Calculated properties

According to HSE06+D3, C$_{14}$H$_{12}$N$_2$O$_4$ (P$\bar{1}$, no. 2) (biaxially strained by -0.8% in the (001) plane) (remark: doubtful: the cell may not be fully relaxed) has an effective mass of electrons of 2.86 m_e.
According to HISS, silver hydrogen difluoride (AgHF$_2$) (P6$_3$/mmc, no. 194) (biaxially strained by +1.6% in the (0001) plane) has an effective mass of electrons of 0.61 m_e.
At the PBEsol level, BeZn6Te7 (R3) shows an effective mass of electrons of 0.10 m_e.
According to r2SCAN, potassium hexafluorophosphate (KPF$_6$) (R$\bar{3}$, no. 148) ([0001], [11$\bar{2}$0] shear strain component = +1.8%) has an effective mass of electrons of 0.61 m_e.
At the vdW-DF-cx level, cadmium carbodiimide (CdCN$_2$) (R$\bar{3}$m, no. 166) (biaxially strained by -0.8% in the (0001) plane) shows an effective mass of electrons of 0.69 m_e.
According to LDA, ordered Mg$_2$Sn$_{0.5}$Si$_{0.5}$O$_4$ (P3m1, no. 156) has an effective mass of electrons of 0.41 m_e.
According to GAM, AgCuSi$_4$N$_6$ (P$\bar{6}$m2, no. 187) (remark: doubtful) has an effective mass of electrons of 0.42 m_e.
At the rVV10 level, C$_{10}$H$_{16}$N$_2$O$_3$Te$_4$ (C2/c, no. 15) shows an effective mass of electrons of 3.98 m_e.